1. Al2O3(0001) (α phase, hydroxylated, terminal OH: 5.1 nm⁻², bridging OH: 5.1 nm⁻²), surface Al atom (bonded to 4 O, and to N of the adsorbate; 1.6 Å below the adsorbate-free surface's top heavy atom) beside intact adsorbed aniline, areal coverage of 0.73 per square nanometer: HSE06 ΔSCF on r2SCAN+rVV10 geometries (remark: at best metastable, as a reacted form is lower; a bond of the surface opens) Al 2p3/2 chemical shift referenced to the substrate's own Al 2p3/2 line 0.60 eV
2. (0001) surface of AlN with three fluorine atoms for every four outermost aluminum atoms, surface Al atom (bonded to 3 N; 1.8 Å below the adsorbate-free surface's top heavy atom) beside intact adsorbed EtSH, areal coverage of 1.00 per square nanometer: HSE06 ΔSCF on r2SCAN+rVV10 geometries (remark: its lab check passed, but had no case like this; the slab has an unscreened polarization field; the slab's own field lowers the top's lines by roughly 0.55 eV against the substrate's; a bond of the surface opens) Al 2p3/2 chemical shift referenced to the substrate's own Al 2p3/2 line 0.78 eV